Ta5C3N3 [C2/m], (101) surface
functional: PBEsol
work function: 3.72 eV

Co$_5$SiB$_2$ (001) [I4/mcm, #140]
functional: r2SCAN
work function: 4.81 eV

Cr$_2$B (103) [I4/mcm, #140], treated as non-magnetic
functional: r2SCAN
work function: 4.52 eV
measured: Cr2B (phase not stated): work function = 2.58 eV (298 K)

Sc$_4$YO$_6$ (013) [Cmcm, #63]
functional: r2SCAN
work function: 3.24 eV

TaHfBa$_2$O$_6$ (100) [Fm$\bar{3}$m, #225]
functional: r2SCAN
work function: 1.96 eV

Pd$_4$Mg (151) [Cmmm, #65]
functional: r2SCAN
work function: 4.72 eV

Ta$_3$Ru$_4$O$_{14}$ (103) [P4$_2$/mnm, #136]
functional: r2SCAN
work function: 5.58 eV

PtHo$_2$ (011) [Pnma, #62]
functional: r2SCAN
work function: 2.90 eV

TiV4MnRu2 [P4/mmm], (001) surface
functional: r2SCAN
work function: 2.89 eV

AlNbTe2 [P-3m1], (10-11) surface
functional: PBEsol
work function: 4.03 eV

Zr4AlC3 [P63/mmc], (10-10) surface
functional: r2SCAN
work function: 3.33 eV

Hf$_5$Y$_4$N$_{10}$ (001) [C2/m, #12]
functional: r2SCAN
work function: 2.66 eV

SnGe$_2$ (10$\bar{1}$3) [P$\bar{3}$m1, #164]
functional: r2SCAN
work function: 4.72 eV

Ti2RuBe [P4/mmm], (102) surface
functional: r2SCAN
work function: 4.39 eV

Pd$_2$YSi (301) [Pnma, #62]
functional: r2SCAN
work function: 4.03 eV

LuPtAs [P-6m2], (0001) surface
functional: r2SCAN
work function: 2.51 eV

AlW$_3$Hf$_2$ (11$\bar{2}$6) [R$\bar{3}$m, #166]
functional: r2SCAN
work function: 4.01 eV

Co$_3$Fe$_2$ (001) [I4/mmm, #139]
functional: r2SCAN
work function: 4.00 eV

α-Ti (11$\bar{2}$0) [P6$_3$/mmc, #194]
functional: r2SCAN
work function: 3.22 eV
measured: Ti (P63/mmc): work function = 4.1 eV (polycrystal, preferred literature value)

MnP-type ZrTe (011) [Pnma, #62]
functional: r2SCAN
work function: 3.89 eV

Tc$_2$Cr$_2$Ti$_3$ (10$\bar{1}$7) [R$\bar{3}$m, #166]
functional: r2SCAN
work function: 4.51 eV

AgTe$_3$ (100) [Im$\bar{3}$m, #229]
functional: r2SCAN+rVV10
work function: 4.60 eV

NiY$_4$S$_3$ (10$\bar{1}$) [P2/c, #13], treated as non-magnetic
functional: r2SCAN
work function: 2.85 eV

Nb$_8$InP$_4$Se$_8$ (0001) [P$\bar{6}$m2, #187]
functional: r2SCAN+rVV10
work function: 4.89 eV

Sn$_5$Al$_3$Ir$_8$Ta$_8$Li$_3$ (010) [Cm, #8]
functional: r2SCAN
work function: 3.62 eV

TaCo5 [Pmmn], (102) surface
functional: r2SCAN
work function: 4.86 eV

PbCdPtPd (131) [Cmcm, #63]
functional: r2SCAN
work function: 4.42 eV

InAcGe (001) [Cmcm, #63]
functional: r2SCAN
work function: 2.78 eV

BiSn$_2$Ba (02$\bar{2}$1) [R$\bar{3}$m, #166]
functional: r2SCAN+rVV10
work function: 3.41 eV

LaNi2Zn3 [Pnma], (001) surface, no spin
functional: r2SCAN
work function: 3.01 eV

Ag$_2$CuPt$_3$ (01$\bar{1}$3) [P$\bar{3}$m1, #164]
functional: r2SCAN+rVV10
work function: 5.07 eV

MoPt2-type Pt$_2$W (051)
functional: PBEsol
work function: 5.41 eV